Compound, System, Theory, Remark, "log10(r_net / s⁻¹) per site at 150 °C, competing reactions neglected", "log10(r_net / s⁻¹) per site at 250 °C, competing reactions neglected", "log10(r_net / s⁻¹) per site at 350 °C, competing reactions neglected"
"model SiOCH: methylated a-SiO2, 2.8 Si-CH3 nm⁻², 1.4 OH nm⁻²", "reaction O-H* + Ru(PhEt)(Et-chd) → O-Ru(PhEt)(Et-chd·H)* (Ru(PhEt)(Et-chd) = (1-ethyl-1,4-cyclohexadiene)(ethylbenzene)ruthenium) at a full inhibitor layer of (dimethylamino)trimethylsilane (bound by SiMe3(NMe2) + H* → SiC3H9* + C2H7N; 0.7 per nm²), at a gas pressure of 10 Pa, in a 1.45 nm² simulation cell", transition-state theory on rev-vdW-DF2//r2SCAN+rVV10, "not checked against measurements; a spectator ligand has slipped on or left its metal; crowded by its periodic images; one patch of a glass that a learned potential made; the product can fall back, so it assumes a further step that takes 1 s; the slab may have a lower form; with estimated vibrations", -20.5, -18.0, -17.6